Simulation summary

With r2SCAN+rVV10, we obtain for SrY2O4 (001) grown on CdO (100) an ideal work of separation (W_sep) of 1.41 J/m², a shortest interatomic distance across the interface of 2.20 Å and an interfacial dipole of 0.398 eV. Calculations on TiIr3 (111) grown on PdCoO2 (0001) with r2SCAN+rVV10 yield an ideal work of separation (W_sep) of 5.46 J/m², a shortest interatomic distance across the interface of 2.69 Å and a contact potential across the interface of 0.427 eV. With r2SCAN+rVV10, we obtain for In (110) grown on zinc-blende BN (110) (remark: this method failed a lab check: work of separation) an ideal work of separation (W_sep) of 0.397 J/m². Calculations on KO (110) grown on NiF2 (100) with r2SCAN+rVV10 yield an ideal work of separation (W_sep) of 0.902 J/m², a shortest interatomic distance across the interface of 2.04 Å and an interfacial dipole of -3.80 eV.